According to HSE06 with independent particles, Pd2Rb4PoSe2S (Pmm2) (wavelength: 589) has an electronic permittivity by independent particles on HSE06's bands of 6.29.

At the Boltzmann equation in r²SCAN+U level, zeta-V2O5 (temperature: 300) shows a lattice thermal conductivity in r2SCAN+U at 300 K in the worst direction of 2.61 W/(m K), a ratio of the lattice thermal conductivity in r2SCAN+U at 300 K in the best direction to that in the worst of 3.2, a mean width of the phonons, as a share of their frequency, in r2SCAN+U at 300 K of 2.6 % and a share of the lattice thermal conductivity that is tunnelling between modes at 300 K by the Boltzmann equation in r2SCAN+U of 10.07 %.